Crystal, Symmetry, Case, Functional, Remark, Specific surface energy [J/m^2]
Ba1 Ca2 Mg1 O8 Si2 (01-12) surface, "P-3, #147", -, DFT-r2SCAN, -, 1.14
CuP3O9, P212121, (100) surface, r²SCAN+U, perhaps lowered by a distortion, 0.62
Ca1 Ge7 Rh3 (10-11) surface, "R-3c, #167", -, r²SCAN+rVV10, -, 1.41
Na4 Ni3 O10 Sb2 (130) surface, "C2/m, #12", -, r²SCAN+U, -, 1.02
Al3 Cu1 Nb2 (111) surface, "P4_332, #212", -, DFT-r2SCAN, -, 2.22
Ca1 In3 Ni1 (010) surface, "Pnma, #62", NSP calculation, DFT-r2SCAN, -, 0.88
Hf2 Pt3 Zn1 (112) surface, "P4mm, #99", -, DFT-r2SCAN, -, 1.86
K1 La2 Nb1 O6 (11-2) surface, "P2_1/c, #14", -, DFT-r2SCAN, -, 0.78
TaVC, P3m1, (01-13) surface, r²SCAN+rVV10, -, 3.35
CdBeS2, Pna21, (110) surface, r²SCAN+rVV10, -, 0.63
Bi3 Hg1 Li4 (112) surface, "P4/mmm, #123", -, r²SCAN+rVV10, -, 0.53
Ag1 Cu1 Ge1 Hg1 S4 (001) surface, "I-4, #82", -, DFT-r2SCAN, may be polar, 0.93